| crystal | space group | case | experiment | functional | result |
|---|---|---|---|---|---|
| SrAu₅ | F-43m | - | - | PET-OMAD-S (machine-learned potential) | lowest zone-center optical phonon frequency (negative if imaginary) 38.23 1/cm |
| LiTaOsPb | F-43m | - | - | DFT (PBEsol) | lowest zone-center optical phonon frequency (negative if imaginary) 133.1 1/cm; mean high-frequency relative permittivity 23.65; directionally averaged long-wavelength refractive index 4.864; double refraction (n_e − n_o) 0.000 |
| 27R-SiC | R3m | uniaxial [0001] strain of -1% | unstrained SiC (moissanite, P63mc): size of the birefringence = 0.043 (synthetic); unstrained SiC (phase not stated): electronic permittivity = 6.7 (table mostly at 300 K); unstrained SiC (β): refractive index = 2.63 (red light) | r2SCAN meta-GGA | lowest zone-center optical phonon frequency (negative if imaginary) 104.0 1/cm; mean high-frequency relative permittivity 6.593; directionally averaged long-wavelength refractive index 2.568; double refraction (n_e − n_o) 0.032 |
| ε-TiO | - | (0001) in-plane biaxial strain of +1.5% | - | GFN1-xTB (tight binding) | lowest zone-center optical phonon frequency (negative if imaginary) 149.0 1/cm |
| KAlO2 | P63/mmc | - | KAlO2 (cubic, Fd-3m): refractive index = 1.603 (single crystal, at 589 nm) | r2SCAN meta-GGA | lowest zone-center optical phonon frequency (negative if imaginary) 96.20 1/cm; mean high-frequency relative permittivity 3.050; directionally averaged long-wavelength refractive index 1.747; double refraction (n_e − n_o) 0.018 |
| Nb₄Ru | I4/m | - | - | PET-MAD-S 1.6 (machine-learned potential) | lowest zone-center optical phonon frequency (negative if imaginary) 126.3 1/cm |
| PbHgS2 | Amm2 | on the lattice of PbSnS2 | - | r2SCAN+rVV10 | lowest zone-center optical phonon frequency (negative if imaginary) -73.06 1/cm |
| Li2NaInCl6 | R3 | -2.4% biaxial strain in the (10-10) plane, other dimensions held | - | HSE06 hybrid DFT | lowest zone-center optical phonon frequency (negative if imaginary) 89.54 1/cm |
| ZrAgIn | F-43m | - | - | r2SCAN meta-GGA | lowest zone-center optical phonon frequency (negative if imaginary) 151.7 1/cm |
| Rb₂TeO₂F₄ | I4/m | uniaxial [001] strain of -2.4% | - | DFT (PBEsol) | lowest zone-center optical phonon frequency (negative if imaginary) 63.11 1/cm; mean high-frequency relative permittivity 2.210; directionally averaged long-wavelength refractive index 1.487; double refraction (n_e − n_o) 0.044 |
| YTiN₂ | R-3m | constrained to the YHfN₂ lattice | - | HSE06 hybrid DFT | lowest zone-center optical phonon frequency (negative if imaginary) 120.2 1/cm |
| wurtzite GaN | P63mc | +3% biaxial strain in the (10-10) plane, other dimensions held | unstrained GaN (P63mc): refractive index = 2.29 (300 K, infrared); unstrained GaN (wurtzite, P63mc): electronic permittivity = 5.35 (high-frequency) | r2SCAN meta-GGA | lowest zone-center optical phonon frequency (negative if imaginary) 142.4 1/cm; mean high-frequency relative permittivity 5.750; directionally averaged long-wavelength refractive index 2.398 |